Calculated properties

Task: estimate the HSE06 ΔSCF on r2SCAN geometries result for an In atom (with a share of the trapped electrons; neighbours O at 2.14, 2.30 and 2.44 Å; nearest metal Zn at 3.24 Å; 3.88 Å from the defect) at interstitial H (charge -1; as a hydroxyl; nearest metals Ga at 2.3 Å, Zn at 2.5 Å, Ga at 2.7 Å, Ga at 2.8 Å and Zn at 3.0 Å) in amorphous InGaZnO4 of low density (4.75 g/cm³) (remark: not checked against measurements; a learned potential made the glass; it may ionize in a larger cell; metals trap two of the electrons, and in HSE06 such forms are almost never as stable as charge +1; includes a lasting rearrangement of the glass; without the cell's charged background, about 0.2 eV higher per unit of positive charge).
Answer: In 3d binding energy relative to the average for indium in the defect-free film -1.37 eV